First-principles data

crystal & case & method & remark & result \\
\hline
bare Ru(0001) & reaction [C3H4F3S]* + Ru(EtCp)2 → EtCp* + [C3H4F3S]Ru(EtCp) (Ru(EtCp)2 = bis(ethylcyclopentadienyl)ruthenium) at a full inhibitor layer of CF3C2H4SH (bound by CF3C2H4SH → C3H4SF3* + ½ H2; 5.7 per nm²), less one molecule per cell,, 1.57 nm² cell & optB88-vdW//r2SCAN+rVV10 & not checked against measurements; an inhibitor lifts off the surface, over an unknown barrier; includes a rearrangement of the surface; the reference layer relaxed to a lower form; the top may be a constrained point on the way into the layer & ΔETS (vs. separated reactants) 3.31 eV \\
amorphous MoO3 with 4.1 × 10¹⁴ OH/cm² (model of Mo native oxide) & reaction Ru(EtCp)2 → C14H17Ru* + H* (by C-H scission; Ru(EtCp)2 = bis(ethylcyclopentadienyl)ruthenium) at a full inhibitor layer of (dimethylamino)trimethylsilane (bound by SiMe3(NMe2) + H* → SiC3H9* + C2H7N; 2.7 per nm²), less one molecule per cell,, 1.46 nm² supercell & optB88-vdW//r2SCAN+rVV10 & not checked against measurements; a lower path may exist; a surface atom is drawn up, over an unknown barrier; from a constrained structure, not a true saddle; one patch of a glass that a learned potential made & ΔETS (vs. separated reactants) -0.15 eV; ΔE‡ (from the adsorbed state) 1.37 eV; inhibitor-induced shift in transition-state energy (inhibited minus uninhibited surface, each at its best site) -0.03 eV \\
clean TiN (100) facet & reaction Ru(tmm)(CO)3 → Ru(tmm)(CO)2* + CO* (Ru(tmm)(CO)3 = tricarbonyl(trimethylenemethane)ruthenium) at a full inhibitor layer of benzoic acid (bound by PhCOOH → C7H5O2* + ½ H2; 5.6 per nm²), 1.78 nm² supercell & rev-vdW-DF2//r2SCAN+rVV10 & not checked against measurements; a surface atom is drawn up, over an unknown barrier; from a constrained structure, not a true saddle & ΔETS (vs. separated reactants) 6.74 eV; ΔE‡ (from the adsorbed state) 7.07 eV; inhibitor-induced shift in transition-state energy (inhibited minus uninhibited surface, each at its best site) 7.04 eV \\
bare W(110) & reaction ZrCp(NMe2)3 → C11H22N3Zr* + H* (by C-H scission; ZrCp(NMe2)3 = (cyclopentadienyl)tris(dimethylamido)zirconium) at a full inhibitor layer of (dimethylamino)trimethylsilane (bound by SiMe3(NMe2) → SiC5H14N* + ½ H2; 2.0 per nm²), 1.48 nm² cell & rev-vdW-DF2//r2SCAN+rVV10 & not checked against measurements & ΔETS (vs. separated reactants) 0.96 eV; ΔE‡ (from the adsorbed state) 1.63 eV; inhibitor-induced shift in transition-state energy (inhibited minus uninhibited surface, each at its best site) 3.92 eV \\
non-crystalline HfO2 with 6.7 surface OH groups per square nanometer & reaction Hf(NMe2)4 → HfC8H24N4(H)* (in which the surface's O-H bond parts, with what it took from the surface in brackets; Hf(NMe2)4 = tetrakis(dimethylamido)hafnium) at a full inhibitor layer of octylphosphonic acid (bound by OctPO3H2 + OH* → PC8H17O3* + H* + H2O; 5.0 per nm²), less one molecule per cell,, 1.19 nm² supercell & r2SCAN+rVV10 & not checked against measurements; from a constrained structure, not a true saddle; one patch of a glass that a learned potential made; the reference layer relaxed to a lower form & ΔETS (vs. separated reactants) 2.80 eV; ΔE‡ (from the adsorbed state) 3.53 eV \\
amorphous Al2O3 with 7.2 OH per nm² & reaction GaCl3 → GaCl2* + Cl* at a full inhibitor layer of aniline (bound by aniline + OH* → C6H6N* + H2O; 4.5 per nm²), less one molecule per cell,, 1.11 nm² cell & HSE06-D3(BJ)//r2SCAN+rVV10 & not checked against measurements; one patch of a glass that a learned potential made; the slab has a lower form; the top may be a constrained point on the way into the layer & ΔETS (vs. separated reactants) -0.98 eV; inhibitor-induced shift in transition-state energy (inhibited minus uninhibited surface, each at its best site) 0.87 eV \\
bare Mo(110) surface & reaction Mo(CO)6 → Mo(CO)5* + CO* at a full inhibitor layer of hexanethiol (bound by HexSH → C6H13S* + ½ H2; 5.9 per nm²), 1.54 nm² supercell & r2SCAN+rVV10 & not checked against measurements; a structure isn't fully relaxed; the inhibitors move aside, over an unknown barrier; the top may be a constrained point on the way into the layer & ΔETS (vs. separated reactants) 4.54 eV; inhibitor-induced shift in transition-state energy (inhibited minus uninhibited surface, each at its best site) 9.85 eV \\
methylated amorphous SiO2 (a model of SiOCH), with 2.8 Si-CH3 and 1.4 OH per nm² & reaction O-H* + Si(NCO)4 → O-Si(NCO)3* + HNCO at a full inhibitor layer of (dimethylamino)trimethylsilane (bound by SiMe3(NMe2) + H* → SiC3H9* + C2H7N; 0.7 per nm²), 1.45 nm² cell & ωB97M-V//r2SCAN+rVV10 & not checked against measurements; one patch of a glass that a learned potential made; the slab may have a lower form & ΔETS (vs. separated reactants) 1.06 eV; ΔE‡ (from the adsorbed state) 1.88 eV; inhibitor-induced shift in transition-state energy (inhibited minus uninhibited surface, each at its best site) 0.47 eV; E(adsorbed products) − E(separated reactants) -0.71 eV; reaction energy from the separated reactants to the separated products -0.33 eV \\